Computed values

Task: estimate the rMS-RPBEl result for orthorhombic TiGeO4 (space group Cmmm) (-0.75% uniaxial strain along [001]).
Answer: total energy per atom referenced to zero strain 0.891 meV atom⁻¹ and σ (uniaxial, tension positive) -3.026 GPa

Q: What does MS0 give for orthorhombic Sc3As2S (space group Immm) (-3% biaxial strain in the (100) plane, other dimensions held)?
A: The total energy per atom referenced to zero strain is 29.92 meV atom⁻¹ and the average in-plane normal stress (+ tensile, − compressive) is -7.840 GPa.

Task: estimate the MS1 result for orthorhombic Cs2CdS2 (space group Ibam) (-0.8% biaxial strain in the (010) plane).
Answer: total energy per atom referenced to zero strain 0.717 meV atom⁻¹ and average in-plane normal stress (+ tensile, − compressive) -0.314 GPa

Q: What does r2SCAN+D3(BJ) give for trigonal ordered In0.5Ga0.5S0.5Te0.5 (space group P-3m1) (-1.5% biaxial strain in the (0001) plane, other dimensions held)?
A: The total energy per atom referenced to zero strain is 3.871 meV atom⁻¹ and the average in-plane normal stress (+ tensile, − compressive) is -1.523 GPa.

Q: What does r2SCAN+D3(BJ) give for orthorhombic SiS (space group Cmc2_1) (+3% biaxial strain in the (010) plane, other dimensions held)?
A: The total energy per atom referenced to zero strain is 16.63 meV atom⁻¹ and the average in-plane normal stress (+ tensile, − compressive) is 3.873 GPa.

Task: estimate the PET-OMat-S (machine-learned potential) result for trigonal GaAl2N3 (space group P3m1) (+2% biaxial strain in the (0001) plane).
Answer: total energy per atom referenced to zero strain 11.85 meV atom⁻¹ and average in-plane normal stress (+ tensile, − compressive) 8.338 GPa

Q: What does PET-OMAD-S (machine-learned potential) give for Hf4RhIn (space group P4/mmm) (+1.2% biaxial strain in the (001) plane)?
A: The total energy per atom referenced to zero strain is 1.635 meV atom⁻¹ and the average in-plane normal stress (+ tensile, − compressive) is 1.137 GPa.

Q: What does PET-OMat-S (machine-learned potential) give for orthorhombic ordered BaS0.2Se0.8 (space group Immm) (+1.6% uniaxial strain along [010])?
A: The total energy per atom referenced to zero strain is 2.055 meV atom⁻¹ and the σ (uniaxial, tension positive) is 1.090 GPa.